Calculated properties

Q: What does r²SCAN+rVV10//rev-vdW-DF2 give for CH2NH2(a) → CH2(a) + NH2(a) on the platinum (111) surface (remark: the same calculation in rev-vdW-DF2 missed its lab check)?
A: The activation barrier from the adsorbed reactant is 1.98 eV.